Simulation summary

Compound	Symmetry	Method	Effective mass of electrons in the layer plane [m0]	Conduction-band density-of-states effective mass [m0]	Effective density of states in the conduction band at 300 K [per cm³]	Splitting between the lowest CB and the next like-spin CB [eV]	Hole effective mass mh* [m0]	Intralayer hole effective mass [m0]
Zn2OsCl8	No. 2	r2SCAN+rVV10	8.8	12	1e+21	0.23	3.6	3.1
FeMo2O8(O2)	No. 2	r2SCAN+rVV10	23	9.7	7.5e+20	0.85	12	8.1
MnAsF2	No. 11	r2SCAN+U+rVV10	0.34	5.0	2.8e+20	0.00	0.92	0.61